Computed values

formula, system, method, remark, result
amorphous In-Zn-O with In:Zn = 1:3, "Zn atom (bonded to 4 O; 3.54 Å from the defect) at interstitial H (charge +1; as a hydroxyl; nearest metals Zn at 2.4 Å, In at 2.5 Å, Zn at 2.5 Å, In at 2.6 Å and Zn at 3.0 Å)", LAK on r2SCAN geometries, such values missed their lab check; a learned potential made the glass, C_Q (e²qQ/h) of ⁶⁷Zn 37.0 MHz
amorphous In-Zn-O with In:Zn = 1:5, "Zn atom (bonded to 4 O; 3.29 Å from the defect) at an O vacancy holding one H (charge +1; as H on metal; the missing O was bonded to 1 In and 3 Zn; nearest metals Zn at 2.1 Å, Zn at 2.2 Å, Zn at 2.4 Å, In at 2.4 Å and Zn at 3.1 Å)", DFT-r2SCAN, such values missed their lab check; a learned potential made the glass, C_Q (e²qQ/h) of ⁶⁷Zn 12.4 MHz; EFG asymmetry parameter η 0.43
amorphous In-Zn-O with In:Zn = 1:1, "Zn atom (neighbours O at 1.85, 1.86, 2.13 and 2.15 Å; nearest metal Zn at 2.77 Å; 2.11 Å from the defect) at an O vacancy (charge +2; the missing O was bonded to 1 In and 2 Zn; nearest metals Zn at 2.0 Å, Zn at 2.1 Å, In at 2.2 Å, Zn at 3.4 Å and Zn at 3.6 Å)", LAK on r2SCAN geometries, such values missed their lab check; a learned potential made the glass, C_Q (e²qQ/h) of ⁶⁷Zn -39.1 MHz; EFG asymmetry parameter η 0.22
amorphous Ga-Zn-O with Ga:Zn = 1:5, "Zn atom (bonded to 4 O; 3.74 Å from the defect) at an O vacancy (charge 0; the missing O was bonded to 1 Ga and 3 Zn; nearest metals Zn at 1.5 Å, Zn at 1.6 Å, Zn at 1.6 Å, Ga at 2.6 Å and Zn at 3.2 Å)", LAK on r2SCAN geometries, such values missed their lab check; a learned potential made the glass, C_Q (e²qQ/h) of ⁶⁷Zn -29.8 MHz
amorphous Ga-Zn-O with Ga:Zn = 1:1, "Zn atom (bonded to 4 O at 1.91 to 2.04 Å), melt-quench model no. 6, without defects", r2SCAN with semicore states, such values missed their lab check; a learned potential made the glass, C_Q (e²qQ/h) of ⁶⁷Zn -17.1 MHz
amorphous In-Zn-O with In:Zn = 1:2, "Zn atom (bonded to 4 O; 3.92 Å from the defect) at an O vacancy (charge +2; the missing O was bonded to 4 Zn; nearest metals Zn at 2.0 Å, Zn at 2.1 Å, Zn at 2.3 Å, Zn at 2.5 Å and Zn at 3.5 Å)", HSE06 on r2SCAN geometries, such values missed their lab check; a learned potential made the glass; includes a lasting rearrangement of the glass, C_Q (e²qQ/h) of ⁶⁷Zn 19.5 MHz
amorphous In-Ga-Zn-O (In:Ga:Zn = 2:1:3), "Zn atom (neighbours O at 1.96, 1.99 and 1.99 Å; H at 1.65 Å; nearest metal Zn at 2.81 Å; 1.65 Å from the defect) at an O vacancy holding two H (charge +2; as one H on metal and a hydroxyl; the missing O was bonded to 1 Ga and 3 Zn; nearest metals Zn at 1.9 Å, Zn at 2.0 Å, Zn at 2.3 Å, Ga at 3.1 Å and Zn at 3.4 Å)", DFT-r2SCAN, "such values missed their lab check; a learned potential made the glass; the sign means little, as η is near 1", C_Q (e²qQ/h) of ⁶⁷Zn -9.4 MHz; EFG asymmetry parameter η 0.98
amorphous Ga-Zn-O with Ga:Zn = 1:2, "Zn atom (with a share of the trapped electrons; neighbours O at 2.00, 2.13 and 2.19 Å; nearest metal Ga at 2.70 Å; 1.56 Å from the defect) at an O vacancy (charge 0; the missing O was bonded to 1 Ga and 2 Zn; nearest metals Zn at 1.6 Å, Zn at 1.6 Å, Ga at 1.6 Å, Zn at 3.3 Å and Zn at 3.4 Å)", LAK on r2SCAN geometries, such values missed their lab check; a learned potential made the glass, C_Q (e²qQ/h) of ⁶⁷Zn -23.1 MHz; EFG asymmetry parameter η 0.17
amorphous In-Ga-Zn oxide (In:Ga:Zn = 1:1:2), "Zn atom (bonded to 5 O; 2.93 Å from the defect) at an O vacancy (charge 0; the missing O was bonded to 1 In, 1 Ga and 2 Zn; nearest metals Ga at 1.6 Å, In at 1.6 Å, Zn at 2.7 Å, Zn at 2.9 Å and Ga at 3.1 Å)", HSE06 on r2SCAN geometries, such values missed their lab check; a learned potential made the glass, C_Q (e²qQ/h) of ⁶⁷Zn 16.3 MHz
amorphous In-Ga-Zn-O (In:Ga:Zn = 1:4:1), "Zn atom (bonded to 4 O; 3.19 Å from the defect) at an O vacancy holding two H (charge +2; as one H on metal and a hydroxyl; the missing O was bonded to 1 In, 1 Ga and 1 Zn; nearest metals Ga at 2.1 Å, Zn at 2.2 Å, In at 2.7 Å, Ga at 2.8 Å and Zn at 3.1 Å)", HSE06 on r2SCAN geometries, such values missed their lab check; a learned potential made the glass, C_Q (e²qQ/h) of ⁶⁷Zn 9.1 MHz
amorphous In-Ga-Zn-O (In:Ga:Zn = 1:3:2), "Zn atom (bonded to 4 O; 2.66 Å from the defect) at interstitial H (charge -1; as a hydroxyl; nearest metals Zn at 2.7 Å, Ga at 2.7 Å, Ga at 2.9 Å, In at 2.9 Å and Ga at 3.2 Å)", HSE06 on r2SCAN geometries, "such values missed their lab check; a learned potential made the glass; metals trap two of the electrons, and in HSE06 such forms are almost never as stable as charge +1", C_Q (e²qQ/h) of ⁶⁷Zn -16.3 MHz
amorphous In-Ga-Zn-O (In:Ga:Zn = 1:1:4), "Zn atom (bonded to 4 O; to 5 O without the defect; 2.33 Å from the defect) at interstitial H (charge +1; as a hydroxyl; nearest metals Zn at 2.3 Å, Ga at 2.4 Å, Zn at 2.5 Å, Ga at 2.6 Å and Zn at 3.1 Å)", DFT-r2SCAN, "such values missed their lab check; a learned potential made the glass; includes a lasting rearrangement of the glass; the sign means little, as η is near 1", C_Q (e²qQ/h) of ⁶⁷Zn -9.8 MHz; EFG asymmetry parameter η 0.95
amorphous In-Ga-Zn-O (In:Ga:Zn = 1:3:6), "Zn atom (bonded to 5 O; to 4 O without the defect; 3.68 Å from the defect) at an O vacancy holding one H (charge -1; as H on metal; the missing O was bonded to 1 Ga and 2 Zn; nearest metals Ga at 1.8 Å, Zn at 1.9 Å, Zn at 2.5 Å, Ga at 2.9 Å and Zn at 3.4 Å)", LAK on r2SCAN geometries, "such values missed their lab check; a learned potential made the glass; it may ionize in a larger cell; metals trap two of the electrons, and in HSE06 such forms are almost never as stable as charge +1", C_Q (e²qQ/h) of ⁶⁷Zn 12.7 MHz
amorphous In-Zn-O with In:Zn = 2:1, "Zn atom (bonded to 4 O; 3.62 Å from the defect) at an O vacancy (charge +2; the missing O was bonded to 3 In; nearest metals In at 2.0 Å, In at 2.3 Å, Zn at 3.3 Å, In at 3.3 Å and In at 3.6 Å)", HSE06 on r2SCAN geometries, such values missed their lab check; a learned potential made the glass; the structure isn't a minimum in HSE06; includes a lasting rearrangement of the glass, C_Q (e²qQ/h) of ⁶⁷Zn -6.2 MHz
amorphous Ga-Zn-O with Ga:Zn = 2:1, "Zn atom (bonded to 6 O at 1.96 to 2.47 Å), melt-quench model no. 5, without defects", r2SCAN with semicore states, such values missed their lab check; a learned potential made the glass, C_Q (e²qQ/h) of ⁶⁷Zn -22.8 MHz
am-InGaZnO4, "Zn atom (bonded to 5 O; 3.57 Å from the defect) at an O vacancy holding one H (charge -1; as H on metal; the missing O was bonded to 3 In and 1 Zn; nearest metals In at 2.1 Å, In at 2.1 Å, In at 2.4 Å, Zn at 2.4 Å and Zn at 3.0 Å)", DFT-r2SCAN, "such values missed their lab check; a learned potential made the glass; it may ionize in a larger cell; metals trap two of the electrons, and in HSE06 such forms are almost never as stable as charge +1", C_Q (e²qQ/h) of ⁶⁷Zn 27.8 MHz; EFG asymmetry parameter η 0.74